Simulation summary

DFT-PBE run on CuGaSeTe in P4/mmm finished: ΔHf = -0.16 eV atom⁻¹
PET-MAD-S 1.6 (machine-learned potential) run on ordered Ta0.5Nb0.5N in P-6m2 finished: ΔHf = -1.31 eV atom⁻¹
SevenNet-l3i5 (machine-learned potential) run on MnBiSbTe4, nanosheet finished: ΔHf = -0.15 eV atom⁻¹
MACE-MPA-0 (machine-learned potential) run on Ca2PbO4 in Pbam finished: ΔHf = -2.30 eV atom⁻¹
PET-OMAD-S (machine-learned potential) run on HfLiGa in P-6m2 finished: ΔHf = -0.22 eV atom⁻¹
DFT-r2SCAN run on Ti2Ni2InP in R3m finished: ΔHf = -0.62 eV atom⁻¹
DFT (LDA) run on MnVC2 in P-6m2 finished: ΔHf = -0.17 eV atom⁻¹
MACE-MPA-0 (machine-learned potential) run on FeMn2CSn in P4/mmm finished: ΔHf = -0.04 eV atom⁻¹
DFT-PBEsol run on MnFe6Pd in P4/mmm finished: ΔHf = 0.11 eV atom⁻¹
PBE+D3(BJ) run on NbSSe in P3m1 finished: ΔHf = -1.01 eV atom⁻¹
DFT (LDA) run on Ba4HfSnPb2O12 in P4/mmm (remark: doubtful: it includes the strain energy of another functional's geometry) finished: ΔHf = -2.65 eV atom⁻¹
PW91 run on Ti3Cu2Ru in Pmmn finished: ΔHf = -0.19 eV atom⁻¹
revPBE run on Al4In7GaN12 in P3m1 (remark: doubtful: it includes the strain energy of another functional's geometry) finished: ΔHf = -0.17 eV atom⁻¹
DFT-PBE run on antiferrodistortive strontium titanate finished: ΔHf = -3.14 eV atom⁻¹ [experiment: SrTiO3 (perovskite, Pm-3m): formation enthalpy = -397 kcal/mol (298 K)]
DFT-r2SCAN run on InGaAl2O6 in Cm (remark: doubtful: it includes the strain energy of another functional's geometry) finished: ΔHf = -2.47 eV atom⁻¹
PET-OMAD-S+D3(BJ) (machine-learned potential) run on CuBiCl4 in C2/m finished: ΔHf = -0.77 eV atom⁻¹